Simulation summary

[Cr(C10H12N2O8)]− in water, distorted octahedral, quartet, ligand bound by 2 amine N and 4 carboxyl O; ligand, in any protonation state: ethylenediaminetetraacetate by B3LYP-D4/C-PCM with no outer waters → shortest bond length from Cr to the ligand's carboxyl O 1.969 Å, longest bond length from Cr to the ligand's carboxyl O 1.991 Å, bond length from Cr to the ligand's amine N 2.087 Å